DFT results

GaScO3 (R3c) was studied in SOGGA, where its atomic volume equals 10.6 A^3/atom.
ScV2N2 (Immm) was studied in PBEsol, where its theoretical VBM–CBM gap equals 0.00 eV.
wurtzite-stannite Cu2CdSiSe4 (+6.75% shear strain between [100] and [001]) was studied in GLLB-SC, where its theoretical minimum vertical band gap equals 1.431 eV.
SnBeSeTe (P63mc) was studied in rVV10, where its C13 equals 12.04 GPa, its C33 equals 30.68 GPa, its C44 equals 5.53 GPa and its ν_VRH equals 0.288.
scheelite-type BaMoO4 (+2.4% uniaxial strain along [100], other dimensions held) was studied in HSE06+BSE, where its binding energy of the first direct exciton equals 2.052 eV, its excitation energy of the lowest-lying bright excitonic state equals 3.833 eV and its n(589 nm) with excitonic effects equals 1.937.
Within r²SCAN, CaMo2O4 (Cmcm) is found to have an atomic volume of 11.3 A^3/atom.
ZnCdGa4O8 (C2/m) was studied in PBEsol (remark: doubtful), where its m_h* (harmonic average over directions) equals 1.551 m_0.
Within PBEsol, CaCuGa6 (P4/mmm) is found to have an atomic volume of 18.1 A^3/atom.
Within r²SCAN, Mg5Y (Cmmm) (+2.4% shear strain between [001] and [100]) (remark: without LO-TO splitting) is found to have a maximum zone-center phonon frequency (no LO-TO splitting) of 245 cm-1.
Within vdW-DF-cx, K3AuC4N4 (R3c) is found to have an atomic volume of 19.4 A^3/atom.
RaSr2Se3 (P-3m1) (+2% biaxial strain in the (11-20) plane, other dimensions held) was studied in M05-2X, where its theoretical VBM–CBM gap equals 5.20 eV.
Within PBEsol, CdZn2PBr3 (Pm) is found to have a lowest ω_opt(Γ) (< 0 if imaginary) of 36.29 cm-1, an orientationally averaged electronic relative permittivity ε_r,∞ of 5.125 and a direction-averaged n(0) of 2.264.
Within HSE06, Ru2InSn (P4/mmm) is found to have a formation enthalpy of -0.21 eV/atom.
Within PET-MAD-S 1.6 (machine-learned potential), SiGe4C (P3m1) (+1.5% uniaxial strain along [1-100]) is found to have an E(ε) − E(0) of 1.550 meV per atom and a uniaxial normal stress (compression negative) of 1.819 GPa.
Within r²SCAN, CaMgAl (P4/nmm) (at 2 GPa) is found to have a lowest ω_opt(Γ) (< 0 if imaginary) of 123.2 cm-1.
Within r²SCAN, Ta2V2WRu (P4mm) is found to have a density of states N(E) averaged over approximately E_F ± 0.4 eV of 0.639 states/eV per atom, a highest zone-center phonon frequency of the computed cell of 310.1 cm-1 and a formation energy referenced to the P4/mmm phases of Ta4WRu and V4WRu of 26.46 meV per atom.